Calculations on gaseous S(NEt2)2 (name: bis(diethylamido)sulfur) with G0W0@ωB97X-D3(BJ)//ωB97X-D3(BJ) (remark: not checked against measurements) yield an EB of occupied level 24 (numbered from the HOMO, degenerate levels grouped) of 27.7 eV and an EB of occupied level 25 (numbered from the HOMO, degenerate levels grouped) of 28.8 eV.